Calculated properties

r²SCAN predicts that HfRhPdCu (space group Pmmm) has a R(450 nm) of 62 %, a R(550 nm) of 61 %, a R(633 nm) of 57 % and a R(650 nm) of 57 %.